Calculated properties

Calculations on Al2GaAs3 in Cm, monoclinic (ordered Cm structure with 44% unlike-atom pairs) with DFT-PBEsol yield an enthalpy of formation of -0.4 eV/atom.

Calculations on Sn2GeSiO8 in I-4, tetragonal with SevenNet-l3i5+D3(BJ) (machine-learned potential) yield an enthalpy of formation of -1.9 eV/atom.